Computed values

## Co₅Ti₃ (space group Cmmm)
r²SCAN results
magnetic moment: 0.6 μ_B/atom

## GdCeH₂Br₄ (space group P6̄m2)
r2SCAN+rVV10 results
energy above hull (E_hull): 7 meV atom⁻¹
cohesive energy of the solid: 4.14 eV/atom
ρ_calc: 5.45 g/cm^3

## Y3Pd2Cu (space group P21/m)
r²SCAN results
ΔE_f: -0.7 eV/atom

## Al₄ThC₄ (space group I4/m)
HSE results
calculated band-gap energy: 0.4 eV